Computed values

crystal & case & theory & remark & result & measured \\
\hline
P6422 TaSi2(10-10) on F-43m YNiSb(100) & - & r2SCAN+rVV10 with HSE06 band edges & this method failed a lab check: a barrier's change between two metals on one substrate & n-type SBH 0.14 eV; p-type SBH 0.26 eV & - \\
P4/mmm MnPt(001) on Cmcm AgCuS(010) & - & r2SCAN+rVV10 with HSE06 band edges & this method failed a lab check: a barrier's change between two metals on one substrate & n-type SBH 0.38 eV; p-type SBH 0.75 eV & - \\
Nb$_5$Te$_4$ on a β-Ga$_2$O$_3$(001) substrate & - & r2SCAN with HSE06 band edges & this method failed its lab check & n-type SBH 0.22 eV; p-type SBH 3.97 eV & - \\
LaCu$_2$(0001)/AgAlTe$_2$(101) stack & - & r2SCAN+rVV10 with HSE06 band edges & this method failed a lab check: a barrier's change between two metals on one substrate & n-type SBH 0.71 eV; p-type SBH 1.25 eV & - \\
Ta$_3$Al$_2$C(110)/monoclinic HfO$_2$(10$\bar{1}$) stack & - & r2SCAN+rVV10 with HSE06 band edges & this method failed a lab check: a barrier's change between two metals on one substrate & n-type SBH 1.79 eV; p-type SBH 3.87 eV & - \\
Ni$_3$P(110)/In$_2$Ge$_2$O$_7$(110) stack & - & r2SCAN+rVV10 with HSE06 band edges & this method failed a lab check: a barrier's change between two metals on one substrate & n-type SBH 0.57 eV; p-type SBH 3.30 eV & - \\
Rh$_2$P(111)/Ag$_2$GeS$_3$(010) stack & - & r2SCAN+rVV10 with HSE06 band edges & this method failed a lab check: a barrier's change between two metals on one substrate & n-type SBH 0.61 eV; p-type SBH 1.01 eV & - \\
Ta$_3$N$_5$(011)/Ni(111) interface & - & r2SCAN+rVV10 with HSE06 band edges & - & n-type SBH 0.19 eV & - \\
film of amorphous Hf$_{0.8}$Ca$_{0.2}$O$_{1.8}$ on GaN & - & r2SCAN with hybrid band edges & a learned potential made the glass; this method failed a lab check: barrier for electrons & conduction band offset (CBO, Hf$_{0.8}$Ca$_{0.2}$O$_{1.8}$ relative to GaN) 1.854 eV & - \\
Ta5Si3 on Si(001), with segregated Ca & - & r2SCAN with HSE06 band edges & this method failed its lab check & n-type SBH 0.32 eV; p-type SBH 0.80 eV & - \\
NbPd3 on AlN(000-1) & - & r2SCAN with HSE06 band edges & this method failed its lab check & n-type SBH 2.40 eV; p-type SBH 3.21 eV & - \\
Nb$_6$C$_5$ on an AlGaN$_2$(10$\bar{1}$0) substrate & - & r2SCAN with HSE06 band edges & this method failed its lab check & n-type SBH 1.58 eV; p-type SBH 2.60 eV & - \\
LaS(100)/BaSrTi$_2$O$_6$(110) [perovskite (100)] stack & - & r2SCAN+rVV10 with HSE06 band edges & this method failed a lab check: a barrier's change between two metals on one substrate & n-type SBH 0.03 eV; p-type SBH 3.28 eV & - \\
TiW(111) [bcc (111)]/CaZn$_2$P$_2$(0001) stack & - & r2SCAN+rVV10 with HSE06 band edges & this method failed a lab check: a barrier's change between two metals on one substrate & n-type SBH 1.00 eV; p-type SBH 0.50 eV & - \\
Ag(111)/HfO$_2$(011) [Pbca] stack & - & r2SCAN+rVV10 with HSE06 band edges & this method failed a lab check: a barrier's change between two metals on one substrate & n-type SBH 2.44 eV; p-type SBH 3.57 eV & - \\
YF$_3$(111)/Sb(0001) interface & - & r2SCAN+rVV10 with HSE06 band edges & - & n-type SBH 4.58 eV & - \\
WSi$_2$(110)/Si(111) contact with C dopant atoms on interfacial Si sites & 1.95×10¹⁴ per cm² & DFT-r2SCAN & a lone dopant may differ; an idealized interface; this method failed its lab check & barrier height for electrons (Φ$_B$,n) 0.62 eV; hole barrier height 0.16 eV & - \\
P21/c Pt5Se4(001) on Pnma Sb2Se3(100) & - & r2SCAN+rVV10 with HSE06 band edges & this method failed a lab check: a barrier's change between two metals on one substrate & n-type SBH 0.81 eV; p-type SBH 0.53 eV & - \\
Sn-terminated SrSnO$_3$(010)/Ir(111) interface & - & r2SCAN+rVV10 with HSE06 band edges & - & n-type SBH 1.41 eV & - \\
Ta$_4$AlC$_3$(0001)/Y$_6$WO$_{12}$(11$\bar{2}$0) stack & - & r2SCAN+rVV10 with HSE06 band edges & this method failed a lab check: a barrier's change between two metals on one substrate & n-type SBH 1.23 eV; p-type SBH 3.19 eV & - \\
Cl as an interstitial at the interface of Er3Si5(11-21) on Si(001) & 1.69×10¹⁴ per cm² & DFT-r2SCAN & another sort of site lies lower; a nearly equal site gives another shift; a lone dopant may differ; an idealized interface; this method failed its lab check & barrier height for electrons (Φ$_B$,n) 0.18 eV; hole barrier height 0.60 eV & - \\
Li$_2$O(111)/Ru(0001) interface & - & r2SCAN+rVV10 with HSE06 band edges & - & n-type SBH 5.11 eV & - \\
HfTe$_2$(0001)/NaN$_3$(01$\bar{1}$2) stack & - & r2SCAN+rVV10 with HSE06 band edges & this method failed a lab check: a barrier's change between two metals on one substrate & n-type SBH 4.31 eV; p-type SBH 0.93 eV & - \\
Pm-3m LaCd(100) on Pmn21 AgCu2PS4(010) & - & r2SCAN+rVV10 with HSE06 band edges & this method failed a lab check: a barrier's change between two metals on one substrate & n-type SBH 1.48 eV; p-type SBH 1.02 eV & - \\
Eu on a diamond(001) substrate & - & r2SCAN with HSE06 band edges & this method failed its lab check & n-type SBH 4.21 eV; p-type SBH 1.08 eV & - \\
MoTe$_2$ monolayer on an Ag(111) electrode & - & r2SCAN+rVV10 with HSE06 band edges & this method failed a lab check: a barrier's change between two contacts, against spectra & n-type SBH 0.431 eV; p-type SBH 0.945 eV & - \\
monolayer GeS on W(100) & - & r2SCAN+rVV10 with HSE06 band edges & the sheet didn't stay whole; this method failed a lab check: a barrier's change between two contacts, against spectra & n-type SBH 1.029 eV; p-type SBH 1.37 eV & - \\
h-BN monolayer on a Bi(01$\bar{1}$2) electrode & - & r2SCAN+rVV10 with HSE06 band edges & - & n-type SBH 2.85 eV; p-type SBH 2.771 eV & - \\
Pt7Cu on AlN(000-1) & - & r2SCAN with HSE06 band edges & this method failed its lab check & n-type SBH 3.53 eV; p-type SBH 2.08 eV & - \\
film of amorphous Si$_{0.9}$Al$_{0.1}$O$_{1.42}$N$_{0.35}$ on 4H-SiC & - & r2SCAN with hybrid band edges & a learned potential made the glass; this method failed a lab check: barrier for electrons & conduction band offset (CBO, Si$_{0.9}$Al$_{0.1}$O$_{1.42}$N$_{0.35}$ relative to 4H-SiC) 2.629 eV & - \\
TaNi$_3$(001)/MoSe$_2$(0001) stack & - & r2SCAN+rVV10 with HSE06 band edges & this method failed a lab check: a barrier's change between two metals on one substrate & n-type SBH 0.59 eV; p-type SBH 0.81 eV & - \\
zinc blende-structured SiC(110)/Al(001) interface & - & r2SCAN+rVV10 with HSE06 band edges & - & n-type SBH 0.56 eV & Al on SiC: Schottky barrier for electrons 1.3 eV (300 K, n-type, highest reported value) \\